First-principles data

According to GGA-PBEsol, TiSi3C4 (P-4m2) has an enthalpy of formation of -0.14 eV atom⁻¹. According to GGA-PBEsol, Al4As3Sb (Amm2) (remark: doubtful) has a static εr of 12.4. According to PBE+U, RbLiMnO2 (C2/m) has a unit-cell edge length a of 11.27 Å, a lattice constant b of 3.500 Å, a c of 8.685 Å and a β angle of the conventional unit cell of 118.2 deg. At the DFT-LDA level, SnSiS4 (I-4) (lattice fixed to that of SnGeS4) (remark: doubtful) shows a conduction-band effective mass of 0.36 m₀. At the GFN1-xTB (tight binding) level, Al4P3As (I-42m) shows a second-order elastic constant C44 of 47.69 GPa, a Poisson's ratio from the Hill-averaged bulk and shear moduli of 0.279, a Vickers hardness predicted by an empirical model of 5.433 GPa, a longitudinal sound speed in the polycrystalline material of 6.631 km s⁻¹, a polycrystalline transverse sound velocity of 3.670 km s⁻¹ and a Debye temperature from elastic constants of 438.3 K. According to revPBE+SOC, an isolated sheet of InTe has a VBM depth below vacuum of 5.19 eV. According to r2SCAN+D3(BJ), AlTaSe4 (P-6m2) has a calculated density of 6.548 g/cm3, an average distance from each atom to its closest neighbor of 2.575 Å, a unit-cell edge length a of 3.459 Å, a c of 12.82 Å and an average nearest-neighbor distance at the 6-coordinate Al site of 2.553 Å. According to DFT-LDA, Cd5S3Se2 (R3m) has an average volume per atom of 25.4 Å³ per atom. At the optB88-vdW level, GaIn3O6 (Pm) (+3% uniaxial strain along [100], other dimensions held) shows a conduction-band effective mass of 0.14 m₀. At the PBEsol+D3(BJ) level, NaICl2 (R-3m) shows a lowest optical phonon frequency at Γ (imaginary shown as negative) of 27.86 cm^-1. At the optB88-vdW level, W2Se3Te (P3m1) (uniaxial strain ∥ [11-20]: -1%) (remark: doubtful) shows a conduction-band effective mass of 0.50 m₀. According to GFN1-xTB (tight binding), hexagonal BN (shear strain of +1.8% between the [1-100] and [11-20] directions) (remark: doubtful) has a harmonic mean of the directional hole effective masses of 1.251 m₀. According to HSE06@PBE, AlB3N4 (P-43m) (uniaxial strain ∥ [111]: +3%) has a calculated lowest direct band-gap energy E_dir of 4.881 eV. At the r²SCAN level, CuSn3O4 (P4mm) (pressure: 1.5 GPa) shows a DOS within ~0.2 eV of EF of 0.197 states/eV per atom. At the PET-OMAD-S (machine-learned potential) level, NbAg (R-3m) shows an enthalpy of formation of 0.25 eV atom⁻¹. According to PET-OMAD-S (machine-learned potential), an isolated sheet of In3GaSe3S (biaxial strain ε∥ = -1.5%) (remark: without LO-TO splitting) has a highest-frequency Γ mode without LO–TO splitting of 301 cm^-1.